DFT (PBEsol) run on trigonal ordered Ge₀.₅Si₂Sn₀.₅C₂ (P3m1), substitutional phosphorus impurity at the carbon site (site 1 of 4), 1 in 12 (remark: doubtful: it includes the strain energy of another functional's geometry) finished: ΔE_sub = 0.59 eV
DFT (PBEsol) run on trigonal Ba₂TiNbS₆ (P-3m1), (10-10) surface, 11.7 Å film finished: ⟨dNN⟩ = 2.552 angstrom, geometric slab thickness excluding atomic radii = 9.861 angstrom, minimum nearest-neighbour distance = 2.375 angstrom
DFT-LDA run on HfZrTiSe6 (R3), sheet, 1 layer finished: work function Φ = 5.51 eV
r2SCAN meta-GGA run on MgCu3S2Se2 (P3m1), Bi substituting for Mg, 1 in 4 finished: ΔE_sub = 2.62 eV